Calculated properties

splitting of an acac ligand from adsorbed Ir(acac)3, giving adsorbed Ir(acac)2 and co-adsorbed acac, on the iridium (211) surface precovered with 1.1 acac per square nanometre, 1.82 nm² cell, acac: acetylacetonate / harmonic transition-state theory on rev-vdW-DF2 (remark: this method missed its lab check on clean surfaces' barriers; DFT didn't follow the whole path; may be too fast, as any rise to the separated fragments isn't counted) / log₁₀ of the forward rate constant kf (s⁻¹) at 200 °C: 0.3 / log₁₀ of the forward rate constant kf (s⁻¹) at 300 °C: 2.5 / log₁₀ of the forward rate constant kf (s⁻¹) at 400 °C: 4.1